r²SCAN with spin–orbit coupling predicts that holes in TiO(SO4) (C2/c) (remark: The holes are so heavy that they may hop rather than move in bands, which the calculation assumes) has a peak relaxation-time-normalized power factor at 300 K of 12 ×10¹⁰ W/(m K² s), a peak relaxation-time-normalized power factor at 600 K of 13 ×10¹⁰ W/(m K² s) and a peak relaxation-time-normalized power factor at 900 K of 12 ×10¹⁰ W/(m K² s).
r²SCAN with spin–orbit coupling predicts that holes in KScH2As2O8 (C2/c) (remark: The holes are so heavy that they may hop rather than move in bands, which the calculation assumes) has a 600 K Seebeck coefficient when doped to 1e+18 carriers per cubic centimeter of 841 μV K⁻¹, a 600 K Seebeck coefficient when doped to 1e+19 carriers per cubic centimeter of 643 μV K⁻¹, a 600 K Seebeck coefficient when doped to 1e+20 carriers per cubic centimeter of 445 μV K⁻¹ and a 600 K Seebeck coefficient when doped to 1e+21 carriers per cubic centimeter of 248 μV K⁻¹.
r²SCAN predicts that Ba2ZnGe2OS6 (P-421m) has a Fröhlich α (electrons) of 1.22, a binding energy of the electron polaron of 42 meV, a conduction-band polaron mass of 0.37 m_e and an average ħω_LO of 34 meV.
r²SCAN gives Ca3Sc2Si3O12 (Ia-3d) a minimum Si–O interatomic distance of 1.65 Å, a minimum Sc–O interatomic distance of 2.10 Å and a minimum Ca–O interatomic distance of 2.39 Å.
r²SCAN with spin–orbit coupling predicts that Pt3Si (Pnma) (remark: The undoped crystal's own electrons and holes change the coefficient by 10 μV/K or more up to 10²¹ per cm³ at 300 K, up to 10²¹ at 600 K and up to 10²¹ at 900 K, and the second set's often at heavier doping and lower temperature too. Those values hang on the overlap, and on giving electrons and holes the same relaxation time) has a Seebeck coefficient α at 300 K without doping of 4 μV K⁻¹, a Seebeck coefficient α at 600 K without doping of 6 μV K⁻¹ and a Seebeck coefficient α at 900 K without doping of 4 μV K⁻¹.
r²SCAN gives zircon ThGeO4 a calculated band gap of 4.71 eV.
r²SCAN gives Sr2GaGeN (P21/m) a phonon free energy Fph(50 K) of 34 meV per atom, a phonon free energy Fph(100 K) of 30 meV per atom, a phonon free energy Fph(200 K) of 11 meV per atom, a phonon free energy Fph(298 K) of -19 meV per atom, a phonon free energy Fph(600 K) of -153 meV per atom and a phonon free energy Fph(1000 K) of -389 meV per atom.
r²SCAN+U gives Rb3MnO3 (P21/c) an average on-site force constant of Rb of 47 N/m, an average on-site force constant of Mn of 314 N/m and an average on-site force constant of O of 131 N/m.
r²SCAN predicts that melilite-type La2Be2GeO7 has a static dielectric constant κ of 12.7.
HSE gives the XPS Si 2p3/2 signal of La3Si6N11 (P4bm) an EB referred to the valence-band maximum (VBM) of 99.16 eV.
r²SCAN+rVV10 predicts that CuVO(SeO3)2 (P21/c) has an rms vibrational amplitude of copper along a single axis at T = 0 K of 0.045 Å, an rms vibrational amplitude of vanadium along a single axis at T = 0 K of 0.040 Å, an rms vibrational amplitude of selenium along a single axis at T = 0 K of 0.038 Å and an rms vibrational amplitude of oxygen along a single axis at T = 0 K of 0.060 Å.
r²SCAN gives Zr8C4O (P-4m2) a mean CLTE (1000 K) of 7.5 ppm/°C and a mean CLTE (1300 K) of 7.6 ppm/°C.
r²SCAN with spin–orbit coupling predicts that holes in BaCuScS3 (Cmcm) (remark: The undoped crystal's own electrons and holes change the coefficient by 10 μV/K or more up to 10¹⁸ per cm³ at 900 K, and the second set's often at heavier doping and lower temperature too. Those values hang on the gap, and on giving electrons and holes the same relaxation time. r2SCAN usually makes a gap too narrow. HSE06 gives these bands a gap of 1.76 eV) has a 600 K Seebeck coefficient when doped to 1e+18 carriers per cubic centimeter of 613 μV K⁻¹, a 600 K Seebeck coefficient when doped to 1e+19 carriers per cubic centimeter of 417 μV K⁻¹, a 600 K Seebeck coefficient when doped to 1e+20 carriers per cubic centimeter of 234 μV K⁻¹ and a 600 K Seebeck coefficient when doped to 1e+21 carriers per cubic centimeter of 98 μV K⁻¹.
r²SCAN+rVV10 predicts that Ag2SiTe3 (Cmc21) has a root-mean-square displacement of tellurium atoms along a at 298 K of 0.145 Å, a square root of the b-axis mean-square displacement of Te at 298 K of 0.145 Å and a 298 K rms displacement ⟨u_c²⟩^(1/2) of tellurium atoms of 0.142 Å.
r²SCAN predicts that BaSr2MoN4 (Pmn21) (remark: has imaginary modes) has a min. phonon freq. (imag. as negative) of -36 cm⁻¹, a frequency of the highest phonon mode of 854 cm⁻¹ and a zone-center wavenumber νLO of the highest longitudinal mode of 849 cm⁻¹.
r²SCAN+U gives 3R-AgFeO2 (T = 600 K) an a-axis lattice thermal conductivity of 7.5 W/m-K, a lattice thermal conductivity along the b axis of 7.5 W/m-K and a lattice thermal conductivity along the c axis of 11 W/m-K.
r²SCAN+U gives MgNi2TeO6 (P21/c) (T = 300 K) an a-axis lattice thermal conductivity of 2.7 W/m-K, a lattice thermal conductivity along the b axis of 2.4 W/m-K and a lattice thermal conductivity along the c axis of 2.3 W/m-K.
r²SCAN predicts that RuIrF6 (P312) (T = 300 K) has a lattice thermal conductivity of 10 W/m-K, a lattice thermal conductivity without isotope scattering of 10 W/m-K, a lattice thermal conductivity at a grain size of 100 nm of 6.5 W/m-K, a thermal diffusivity of the lattice of 3.6 mm²/s, a CV/V of 2.83 MJ/(m³ K) and an anharmonic phonon line width in % of frequency (heat-capacity-weighted average) of 2.3.
r²SCAN+U predicts that BaY2NiO5 (Immm) (at 300 K) has a cutoff frequency for 50% of the phonon heat transport in 100 nm grains of 88 cm⁻¹ and a cutoff frequency for 90% of the phonon heat transport in 100 nm grains of 303 cm⁻¹.
r²SCAN predicts that Rb2Li14Pb3O14 (Immm) has a ν of the strongest IR band of 542 cm⁻¹, an IIR of the strongest band of 3051 km/mol, a sum of IR intensities of 16974 km/mol and a highest polar LO phonon frequency of 699 cm⁻¹.
r²SCAN and r²SCAN+rVV10 gives InAl2Sb3 (Cc) (remark: signs depend on the cell's orientation) a Pockels coefficient r51 of 1.60 pm/V, a Pockels coefficient r13 of 1.56 pm/V, a Pockels coefficient r53 of -0.10 pm/V and a Pockels coefficient r31 of 0.01 pm/V.
r²SCAN gives Li2ZnGeO4 (Pmn21) (at 300 K) a cutoff frequency for 50% of the phonon heat transport in 100 nm grains of 94 cm⁻¹ and a cutoff frequency for 90% of the phonon heat transport in 100 nm grains of 249 cm⁻¹.
r²SCAN predicts that Ag2GaS3 (Cc) has an rms vibrational amplitude of silver along a single axis at T = 0 K of 0.052 Å, an rms vibrational amplitude of gallium along a single axis at T = 0 K of 0.047 Å and an rms vibrational amplitude of sulfur along a single axis at T = 0 K of 0.055 Å.
r²SCAN+rVV10 gives Cs2Au2TiTe4 (C222) a frequency of the highest phonon mode of 280 cm⁻¹, a zone-center wavenumber νLO of the highest longitudinal mode of 275 cm⁻¹, an average phonon frequency of 100 cm⁻¹, a Debye temperature from the first moment of the phonon density of states of 191 K, a widest phononic band gap of 104 cm⁻¹ and an E_ZPE of 18.5 meV per atom.
r²SCAN+U gives Mg30MnFeO32 (Pmmm) (T = 300 K) a grain-interior phonon thermal conductivity parallel to a at 100 nm grain size of 13 W/m-K, a lattice thermal conductivity κL of an individual 100 nm crystallite along the b axis of 12 W/m-K and an intragrain lattice thermal conductivity along c for a grain size of 100 nm of 12 W/m-K.
r²SCAN+rVV10 predicts that Rb2PrCl5 (Pnma) (remark: 4f levels left out) has an energy above the hull (EAH) of 0.0 meV per atom and a mass density of 3.46 g/cm^3.
r²SCAN+rVV10 gives ordered Mg0.25Hg0.5Cd0.25Se (I-42m) (T = 300 K) a median free path ℓ of the phonons that carry heat of 5.3 nm, a median speed of heat-carrying phonons of 1.4 km/s and a thermal-conductivity-weighted median phonon lifetime of 3.5 ps.
HSE06 with spin–orbit coupling gives holes in spinel CdSc2S4 a 900 K Seebeck coefficient when doped to 1e+18 carriers per cubic centimeter of 723 μV K⁻¹, a 900 K Seebeck coefficient when doped to 1e+19 carriers per cubic centimeter of 524 μV K⁻¹, a 900 K Seebeck coefficient when doped to 1e+20 carriers per cubic centimeter of 329 μV K⁻¹ and a 900 K Seebeck coefficient when doped to 1e+21 carriers per cubic centimeter of 148 μV K⁻¹.
r²SCAN+U and HSE06 gives NiGaCrO4 (Imma) a highest polar LO phonon frequency of 751 cm⁻¹.
r²SCAN predicts that rhombohedral ScF3 (R-3c) (T = 300 K) has a phonon frequency below which 50% of the heat is carried of 173 cm⁻¹ and a phonon frequency below which 90% of the heat is carried of 377 cm⁻¹.
r²SCAN with spin–orbit coupling predicts that conduction-band electrons in Sr6TeSe2S3 (C2/m) has a 600 K Seebeck coefficient when doped to 1e+18 carriers per cubic centimeter of -583 μV K⁻¹, a 600 K Seebeck coefficient when doped to 1e+19 carriers per cubic centimeter of -386 μV K⁻¹, a 600 K Seebeck coefficient when doped to 1e+20 carriers per cubic centimeter of -197 μV K⁻¹ and a 600 K Seebeck coefficient when doped to 1e+21 carriers per cubic centimeter of -56 μV K⁻¹.
HSE06 with spin–orbit coupling predicts that holes in WSeS (P-3m1) has a maximum PF/τ at 300 K with a Seebeck coefficient of at least 100 μV/K in magnitude of 3.5 ×10¹⁰ W/(m K² s), a maximum PF/τ at 600 K with a Seebeck coefficient of at least 100 μV/K in magnitude of 8.6 ×10¹⁰ W/(m K² s) and a maximum PF/τ at 900 K with a Seebeck coefficient of at least 100 μV/K in magnitude of 22 ×10¹⁰ W/(m K² s).